NbW<sub>2</sub>CN<sub>2</sub> [Imm2, #44]; PBEsol; bulk resistivity at room temperature 26.0 μΩ cm
LaScNi4In2 [P-6m2]; PBEsol; bulk resistivity at room temperature 26.2 μΩ cm
Pd<sub>5</sub>AuAs [P4/mmm, #123]; r2SCAN; bulk resistivity at room temperature 8.5 μΩ cm
ZnSc<sub>3</sub>N [P6<sub>3</sub>/m, #176]; r2SCAN (remark: doubtful); bulk resistivity at room temperature 76.0 μΩ cm